Simulation summary

According to rev-vdW-DF2, BCl$_3$ on Ru(0001)-(1×1)-H with H in fcc hollow sites (coverage 0.99 per nm², intact) (remark: not checked against measurements) has an adsorption energy (negative if bound) of -0.35 eV. According to harmonic transition-state theory on r2SCAN+rVV10//rev-vdW-DF2, the dissociation of adsorbed SiCl(CH$_3$)$_2$ into adsorbed Si(CH$_3$)$_2$ and Cl on W(110) (remark: the same calculation in rev-vdW-DF2 missed its lab check on barriers) has a log10 of the forward rate constant in s⁻¹ (200 °C) of 12.2, a log10 of the forward rate constant in s⁻¹ (300 °C) of 12.2, a log10 of the forward rate constant in s⁻¹ (400 °C) of 12.3 and a log10 of the backward rate constant in s⁻¹ (300 °C, per site at unit coverages) of 4.5. According to r²SCAN, substitutional ruthenium on the silicon site ($\mathrm{Ru_{Si}}$) in β-silicon carbide (neutral) has a displacement of Ru from the lattice site of 0.00 Å. According to r²SCAN, 1.85 at.% B-substituted Si (Fd-3m, impurity density 9.2×10²⁰ cm⁻³) (periodic array of neutral dopants, at the undoped r2SCAN lattice, no spin-orbit coupling) (remark: not checked against measurements) has a Fermi level below the valence band edge of 0.285 eV and a Fermi level below the conduction band edge of 1.049 eV.